DFT results

1. Cs2MnInCl6 in R-3m: r2SCAN+U+rVV10 average electron effective mass 0.46 m0
2. Ac6CmO12 in R-3: DFT (r2SCAN) total moment μ_tot 4 μB per formula unit, magnetization 0.13 T
3. sodium strontium ruthenium oxide (NaSr3RuO6) in R-3c: DFT (r2SCAN) nearest-neighbour bond length d(Ru–O) 1.98 Å, nearest-neighbour bond length d(Na–O) 2.37 Å, nearest-neighbour bond length d(Sr–O) 2.54 Å
4. LiGeSe in R-3m: DFT (r2SCAN) formation enthalpy -0.8 eV/atom
5. palladium bismuth selenide (Pd5BiSe) in P4/mmm: DFT (r2SCAN) avg. Bader vol. (Pd) 17.3 Å3, avg. Bader vol. (Bi) 19.4 Å3, avg. Bader vol. (Se) 16.3 Å3
6. rubidium platinum uranium selenide (RbPtUSe3) in Cmcm: r2SCAN+rVV10 nearest-neighbour bond length d(Pt–Se) 2.50 Å, nearest-neighbour bond length d(U–Se) 2.82 Å, nearest-neighbour bond length d(Rb–Se) 3.42 Å
7. strontium zinc antimonide (SrZnSb2) in Pnma: r2SCAN+rVV10 lightness in the CIE L*a*b* color space 67, redness (a*) 8, CIELAB yellow-blue coordinate b* -12, C* 14
8. hafnium vanadium nitride (Hf3V3N) in Fd-3m: DFT (r2SCAN) mean atomic volume 16 Å³/atom
9. PuO2H in P21/m: DFT (r2SCAN) electron mass parallel to the b-axis 8.8 m0
10. scandium magnesium titanium nitride (ScMgTi2N) in P4/mmm: DFT (r2SCAN) nearest-neighbour bond length d(Ti–N) 2.10 Å, nearest-neighbour bond length d(Sc–N) 2.22 Å, nearest-neighbour bond length d(Sc–Mg) 2.98 Å
11. potassium silver fluoride (KAgF5) in C2/m: DFT (r2SCAN) ε2 at 0.5 eV excluding the intraband (Drude) term 0.00, ε2 at 0.75 eV excluding the intraband (Drude) term 0.00, ε2 at 1 eV excluding the intraband (Drude) term 0.01, ε2 at 1.25 eV excluding the intraband (Drude) term 0.08, ε2 at 1.5 eV excluding the intraband (Drude) term 0.22, ε2 at 2 eV excluding the intraband (Drude) term 0.33
12. Zr2GeC MAX phase: DFT (r2SCAN) avg. Bader vol. (Zr) 13.5 Å3, avg. Bader vol. (Ge) 24.5 Å3, avg. Bader vol. (C) 14.7 Å3
13. TiFe in Pm-3m: DFT (r2SCAN) Drude plasma energy ħΩ_p 3.72 eV, RMS Fermi velocity 5.99 ×10⁵ m/s, figure of merit ρ0λ 21.6 ×10⁻¹⁶ Ω m²
14. Cm(OH)2Br in P21/m: DFT (r2SCAN) average Bader charge of Cm 2.17 e, ⟨q_Bader⟩(O) -1.30 e, ⟨q_Bader⟩(H) 0.58 e, ⟨q_Bader⟩(Br) -0.72 e
15. Mg4Pt2GeSi in P-6m2: DFT (r2SCAN) Si 3p orbital occupancy per atom 3.6, EF-referenced center of mass of the occupied Si 3p partial DOS -4.08 eV
16. NiCu2SiO5 in C2/m: r2SCAN+U average electron effective mass 14.00 m0